orthorhombic NiIr5 (space group Cmmm)
functional: r²SCAN
mean Bader basin volume (Ni): 9.6 Å³
mean Bader basin volume (Ir): 14.6 Å³

orthorhombic YNi4As (space group Cmmm)
functional: r²SCAN
mean Bader basin volume (Y): 14.2 Å³
mean Bader basin volume (Ni): 12.8 Å³
mean Bader basin volume (As): 16.8 Å³

rhombohedral LaYAsTe (space group R3m)
functional: r2SCAN+rVV10
mean Bader basin volume (La): 23.6 Å³
mean Bader basin volume (Y): 16.6 Å³
mean Bader basin volume (As): 34.7 Å³
mean Bader basin volume (Te): 41.1 Å³

MgNi2Zn (space group I4/mmm)
functional: r²SCAN
mean Bader basin volume (Mg): 5.0 Å³
mean Bader basin volume (Ni): 15.6 Å³
mean Bader basin volume (Zn): 13.5 Å³

tetragonal ordered InTe0.5Se0.5 (space group I41/amd)
functional: r2SCAN+rVV10
mean Bader basin volume (In): 22.0 Å³
mean Bader basin volume (Te): 35.0 Å³
mean Bader basin volume (Se): 30.3 Å³

cubic perovskite LiSrH3
functional: r²SCAN
mean Bader basin volume (Li): 3.1 Å³
mean Bader basin volume (Sr): 18.3 Å³
mean Bader basin volume (H): 11.1 Å³

cubic BaAg4Sn (space group F-43m)
functional: r²SCAN
mean Bader basin volume (Ba): 24.1 Å³
mean Bader basin volume (Ag): 20.6 Å³
mean Bader basin volume (Sn): 29.8 Å³

YFe2BC (space group Cmcm)
functional: r²SCAN
mean Bader basin volume (Y): 12.7 Å³
mean Bader basin volume (Fe): 11.3 Å³
mean Bader basin volume (B): 11.9 Å³
mean Bader basin volume (C): 12.4 Å³